{"compound": "WGeSi", "space_group": "Fmm2, No. 42", "system": "(010) face, 7.0 Å thick layer", "method": "r2SCAN meta-GGA", "vacuum work function [eV]": 4.41}
{"compound": "beta-GaAlO₃", "system": "(100) face, 11.8 Å thick layer", "method": "DFT (PBEsol)", "surface formation energy [J/m²]": 0.56}
{"compound": "L11 NiCu", "space_group": "R-3m", "system": "(11-20) surface, 8.8 Å film", "method": "DFT (PBE)", "surface formation energy [J/m²]": 1.96}
{"compound": "Ga₃Ta₂", "space_group": "P4/m, No. 83", "system": "substitutional In impurity at the Ga site (In(Ga)) (next to 4 Ga and 8 Ta), substituted fraction x = 1/18", "method": "DFT-LDA", "remark": "doubtful: it includes the strain energy of another functional's geometry", "substitution energy [eV]": 0.78}
{"compound": "Mn₃CdTe₄", "space_group": "P-3m1, No. 164", "system": "(10-10) face, 7.3 Å thick layer", "method": "r2SCAN meta-GGA", "remark": "not the ground state", "magnetic moment [μ_B/atom]": 1.76}
{"compound": "rutile osmium dioxide", "system": "(001) face, 9.6 Å thick layer", "method": "PW91", "surface formation energy [J/m²]": 2.05}
{"compound": "Mo₂WTaP₄", "space_group": "Pmm2, No. 25", "method": "TPSS", "density of states within about 0.4 eV of the Fermi energy [states/eV per atom]": 0.378}
{"compound": "BiSbSe₃", "space_group": "R3m, No. 160", "system": "nanosheet, 3-layer-thick film", "method": "PET-OMat-S+D3(BJ) (machine-learned potential)", "cleavage energy [J/m²]": 0.38}
{"compound": "GaNi₂Mg", "space_group": "Fm-3m, No. 225", "method": "DFT-LDA", "theoretical energy band gap [eV]": 0.00}
{"compound": "Ru₂ZrHfSb₂", "space_group": "R3m, No. 160", "method": "PET-OMAD-S (machine-learned potential)", "GH [GPa]": 25.94, "E_VRH [GPa]": 73.19, "C11 [GPa]": 172.4, "C12 [GPa]": 117.5, "C13 [GPa]": 120.9, "C33 [GPa]": 167.1}
{"compound": "ScInO₃", "space_group": "C2/m, No. 12", "system": "(100) face, 11.5 Å thick layer", "method": "DFT (PBEsol)", "ionization energy [eV]": 6.19}
{"compound": "hexagonal close-packed nickel", "system": "(10-10) face, 10.6 Å thick layer", "method": "DFT (PBEsol)", "density of states within about 0.2 eV of the Fermi energy [states/eV per atom]": 1.911, "DOS spin polarization near EF [%]": -82.67, "maximum site-projected spin moment [Bohr magnetons]": 0.696}
{"compound": "alpha-boron suboxide", "method": "r2SCAN meta-GGA", "E_f [eV/atom]": -0.76}
{"compound": "FeB-type titanium monosilicide", "method": "DFT (PBE)", "density of states within about 0.2 eV of the Fermi energy [states/eV per atom]": 0.313}
{"compound": "W₂KRbO₆", "space_group": "Fm-3m, No. 225", "method": "LDA (VWN)", "density of states within about 0.4 eV of the Fermi energy [states/eV per atom]": 0.202}
{"compound": "SnGeSb₄Te₅S₃", "space_group": "Cm, No. 8", "method": "rev-vdW-DF2", "enthalpy of mixing ΔH_mix from the Cm end members SnGeSb₄Te₈ and SnGeSb₄S₈ [meV/atom]": 20.15}